{"formula": "SnZrS2Te2", "sg": "P3m1, no. 156", "case": "In dopant on a Sn site (InSn) (next to 6 S), substitution level 1/8", "xc": "HSE06+D3(BJ)", "density of electronic states g(E) within roughly 0.4 eV on either side of the Fermi level [states/eV per atom]": 0.186}
{"formula": "V-Ir compound VIr2", "sg": "I41/amd, no. 141", "xc": "PET-OMat-S (machine-learned potential)", "lowest q = 0 optical phonon frequency ν_opt (minus sign if imaginary) [cm⁻¹]": 50.08}
{"formula": "Ta-Mn-Ga compound TaMn2Ga", "sg": "Fm-3m, no. 225", "case": "Ti dopant on a Ta site (TiTa), substitution level 1/8", "xc": "DFT-PBEsol", "substitutional energy [eV]": -0.3}
{"formula": "KB2SbO6", "sg": "R-3, no. 148", "case": "neutral interstitial Cu (Cu_i), 40-atom simulation cell", "xc": "DFT-HSE06", "calculated widest DOS gap near the Fermi level EF [eV]": 3.658, "calculated energy separation between the highest filled and lowest empty states [eV]": 0.000}
{"formula": "La2TiRh4Si3", "sg": "C222", "case": "Ge substituting for Si (5-fold site), 1 in 9", "xc": "DFT-PBEsol", "density of electronic states g(E) within roughly 0.4 eV on either side of the Fermi level [states/eV per atom]": 0.686}
{"formula": "Y2Mo2Ge2C", "sg": "C2/m", "xc": "DFT-HSE06", "remark": "doubtful: it includes the strain energy of another functional's geometry", "formation enthalpy [eV atom⁻¹]": -0.6}
{"formula": "Zr3RuFe2", "sg": "P4/mmm", "xc": "DFT-PBEsol", "lattice parameter a [Å]": 3.168, "cell parameter along the c axis [Å]": 9.466}
{"formula": "A-type yttrium oxide", "case": "Rh dopant on an Y site (RhY), substitution level 1/12", "xc": "SevenNet-0 (machine-learned potential)", "substitutional energy [eV]": 8.0}